| crystal | symmetry | case | theory | result |
|---|---|---|---|---|
| monoclinic PbGe3Se4 | Pm, #6 | (10-2) surface | HSE06, with the vacuum from r2SCAN+rVV10 | ionisation energy by HSE06 5.24 eV; electron affinity by HSE06 at the most stable face 4.10 eV |
| monoclinic InBr2F | C2/m, #12 | (001) surface | HSE06, with the vacuum from r2SCAN+rVV10 | ionisation energy by HSE06 8.07 eV; electron affinity by HSE06 4.16 eV |